Simulation summary

Ca2CdO3 (space group P-3m1, no. 164) by HSE06 → calculated band gap 3.98 eV
CuPdRu (space group R-3m, no. 166) by r2SCAN → net moment 0.00 μB per atom
Ti28N33 (space group Fmmm) by r2SCAN → density 4.90 g/cm³, energy above competing phases 40 meV/atom, cohesive energy 6.53 eV/atom, states at Fermi level 0.21 per eV per atom
GeNb4S3Ta14W6 (space group P4mm, no. 99) by r2SCAN → density 14.40 g/cm³, energy above competing phases 48 meV/atom, cohesive energy 7.33 eV/atom, states at Fermi level 0.61 per eV per atom
NiPd3Hg2Al3 (space group I4mm) by r2SCAN → net moment 0.00 μB per atom
AgCl6Rb2Tb (space group R-3, no. 148), no spin by r²SCAN+rVV10 (remark: 4f levels left out) → calculated band gap 4.24 eV
CdHg3Se4 (2 3 0) surface (space group Pmn21, no. 31) by r²SCAN+rVV10 → surface energy 0.30 J/m²
BO4Ta (space group I41/a, no. 88) by r2SCAN → calculated least direct gap 3.73 eV